DFT results

short-circuited MIM structure (insulator: wurtzite AlN(0001), electrodes: TaC(110)), t_FE = 8 cation layers, TaC (rock salt) strained to the FE, abrupt interfaces, single domain by r2SCAN+rVV10 (remark: this method missed its lab check; an electrode reconstructed; includes any change in the interface's bonding) → change in the interfacial barrier E_C − E_F on ferroelectric switching (P away from minus toward the electrode) 0.10 eV, effective interfacial screening length 0.003 Å